PbIn3Ru2 (Pmma, No. 51) was studied in HSE06 (remark: doubtful: it includes the strain energy of another functional's geometry), where its energy per atom referenced to the Fmmm atomic arrangement equals 8.230 meV atom⁻¹.
NiNb2 (Cmmm, No. 65) (atomic ordering with Cmmm symmetry) was studied in RPA@r2SCAN, where its energy per atom referenced to the Fmmm atomic arrangement equals 87.19 meV atom⁻¹.